{"formula": "Rb2Ba2Sr2W2O11", "sg": "C2", "xc": "DFT-r2SCAN", "volumetric mass density [g/cc]": 6.23, "E_coh per atom [eV per atom]": 5.70}
{"formula": "Li3Cu5GaGe3", "sg": "Imm2", "xc": "DFT-r2SCAN", "atomic volume [A^3/atom]": 13}
{"formula": "Sr3Bi2Co2O9", "sg": "C2", "xc": "r²SCAN+U", "theoretical E_gap [eV]": 0.0}
{"formula": "Al(OH)F2", "sg": "Cc", "xc": "DFT-r2SCAN", "formation energy from the elements [eV per atom]": -2.9}
{"formula": "NaPt2BeAs", "sg": "I4/mmm", "xc": "r²SCAN+rVV10", "atomic volume [A^3/atom]": 16}
{"formula": "HfIn", "sg": "P4/mmm", "case": "no spin", "xc": "DFT-r2SCAN", "volumetric mass density [g/cc]": 11.41, "E_coh per atom [eV per atom]": 4.64, "Fermi-level density of states [per eV per atom]": 0.53}
{"formula": "LiNd2IrO6", "sg": "P21/c", "xc": "DFT-PBE", "remark": "4f moments left out", "largest site-resolved magnetic moment [Bohr magnetons]": 0.80, "volume magnetization μ_0M [T]": 0.19, "Fermi-level spin polarization magnitude [%]": 98, "min(E_non-FM) − E_FM [meV per magnetic atom]": 1}
{"formula": "MoB3", "sg": "R-3m", "xc": "DFT-r2SCAN", "formation energy from the elements [eV per atom]": -0.3}